Q: What does PBEsol give for TaNb$_3$O$_8$F$_4$ in #25 (remark: doubtful)?
A: The mean electron mass is 0.63 electron masses.

Task: estimate the AM05 result for ScPb2TaO6 in P4/mbm (remark: doubtful: it includes the strain energy of another functional's geometry).
Answer: energy relative to the I4/m order 15.91 meV/atom

Q: What does SevenNet-l3i5 (machine-learned potential) give for EuCoZn$_3$ in #221?
A: The lowest optical phonon at the zone centre (negative if imaginary) is -62.39 cm⁻¹.

Task: estimate the SevenNet-l3i5 (machine-learned potential) result for BaAu in #62.
Answer: energy of formation -0.75 eV per atom

Task: estimate the r2SCAN result for LaCoGe in P4/nmm (on the lattice of LaCoSi).
Answer: theoretical band gap 0.00 eV

Q: What does rVV10 give for zirconium (Zr) in #225?
A: The density of states within about 0.4 eV of the Fermi level is 1.518 states/eV per atom, the shear modulus (Hill average) is 33.00 GPa, the Young's modulus (Hill average) is 88.52 GPa, the elastic constant C11 is 149.2 GPa, the elastic constant C12 is 47.65 GPa and the elastic constant C13 is 81.78 GPa.
Measurements on Zr (hcp, P63/mmc) find a shear modulus of 34.5 GPa and a Young's modulus of 96 GPa.

Task: estimate the r2SCAN result for RbPdF$_6$ in #166.
Answer: density of states within about 0.2 eV of the Fermi level 1.301 states/eV per atom

Task: estimate the r2SCAN result for Ca2LaNbO6 in P21/c (+0.5% uniaxial strain along [001]).
Answer: volume 14.0 Å³ per atom

Task: estimate the PBEsol result for Sr$_2$FeCrSe$_6$ in #225.
Answer: density 5.492 g/cm³, mean distance to the nearest neighbour 2.620 Å, lattice constant a 9.710 Å and mean distance from the Cr site to its 6 nearest neighbours 2.442 Å

Task: estimate the r2SCAN+D3(BJ) result for MgAlB$_4$ in #191.
Answer: density of states within about 0.2 eV of the Fermi level 0.104 states/eV per atom

Q: What does PBEsol give for triiron boride (Fe$_3$B) in #62?
A: The longest distance from Fe to its first shell of neighbours is 2.104 Å.

Task: estimate the r2SCAN result for GeSn6C in R3m.
Answer: energy of formation 0.61 eV per atom

Q: What does HSE06 give for Sr$_2$Pt$_3$LiSb$_4$ in #115?
A: The theoretical band gap is 0.00 eV.

Task: estimate the HSE06 result for Sr2In in P-62m (remark: without LO-TO splitting).
Answer: top optical phonon 119 cm⁻¹

Task: estimate the HSE06 result for K5AgO2Se in P4/mmm (on the lattice of K5AgO2Po).
Answer: bulk modulus 18 GPa

Task: estimate the rev-vdW-DF2 result for Ge$_5$Te$_6$ in #166.
Answer: density of states within about 0.4 eV of the Fermi level 0.515 states/eV per atom

Q: What does HSE06 give for Nb5WCo4 in P4/mmm (-0.75% uniaxial strain along [001])?
A: The density of states within about 0.2 eV of the Fermi level is 0.671 states/eV per atom, the energy relative to the unstrained cell is 0.850 meV/atom and the uniaxial stress, positive in tension is -2.705 GPa.

Task: estimate the MACE-MPA-0 (machine-learned potential) result for Y$_2$PN$_2$ in #139 (remark: without LO-TO splitting).
Answer: top optical phonon 430 cm⁻¹

Task: estimate the PBEsol result for B3Al5As3Sb5 in R3m.
Answer: energy of formation 0.14 eV per atom

Q: What does PET-OMat-S (machine-learned potential) give for HfZr$_2$Ni$_4$Ge$_2$Si$_2$ in #71 (remark: without LO-TO splitting)?
A: The top optical phonon is 393 cm⁻¹.

Task: estimate the HSE06+D3(BJ) result for C10H2CuF12O4 in P-1 (at 4 GPa).
Answer: net moment 0.03 μB per atom

Q: What does r2SCAN give for ZrTi$_5$AlAs$_2$ in #38?
A: The lattice constant a is 3.663 Å, the lattice constant b is 12.02 Å, the lattice constant c is 7.014 Å, the density is 5.458 g/cm³ and the mean distance to the nearest neighbour is 2.625 Å.

Task: estimate the PBEsol result for Sn3AsO4F3 in R3.
Answer: energy of formation -1.68 eV per atom

Q: What does r2SCAN give for Rh$_3$Ni$_3$Ru$_2$Al$_8$ in #123?
A: The lattice constant a is 4.138 Å, the lattice constant c is 11.87 Å, the density is 7.375 g/cm³, the mean distance to the nearest neighbour is 2.540 Å, the shortest distance from Ni to its first shell of neighbours is 2.534 Å and the longest distance from Ni to its first shell of neighbours is 2.542 Å.

Task: estimate the SCAN+rVV10 result for Hf$_3$InO in #63 (ε$_{biax}$ = +3% in the (001) plane).
Answer: theoretical band gap 0.00 eV

Task: estimate the vdW-DF-cx result for C$_{12}$H$_{10}$Cl$_2$ZnN$_2$O$_4$ in #2 (keeping the C$_{12}$H$_{10}$Cl$_2$HgN$_2$O$_4$ lattice).
Answer: mean electron mass 5.21 electron masses

Task: estimate the sX-LDA result for indium monobismuthide (InBi) in #129 (ε$_{biax}$ = -3.6% in the (100) plane) (remark: doubtful).
Answer: mean Fermi velocity 6.173 10⁵ m/s

Task: estimate the r2SCAN result for HfCuSi in #194.
Answer: volume 15.2 Å³ per atom

Q: What does sX-LDA give for AgAl$_3$Bi$_2$Se$_2$ in #115 (pressurized to 1 GPa) (remark: doubtful: the gap is so narrow that the bands may be crossed or inverted)?
A: The theoretical band gap is 0.08 eV.

Q: What does r2SCAN give for CsCdCoH$_6$ in #149?
A: The energy of formation is -0.12 eV per atom.

Task: estimate the SevenNet-0 (machine-learned potential) result for Ir$_3$CuAl$_3$ in #160.
Answer: elastic constant C44 44.50 GPa, Poisson's ratio (Hill average) 0.393, longitudinal speed of sound in a polycrystal 4.693 km/s, transverse speed of sound in a polycrystal 1.974 km/s and elastic Debye temperature 272.2 K

Q: What does evGW0@PBEsol give for InSeCl$_7$ in #1?
A: The theoretical band gap is 5.51 eV.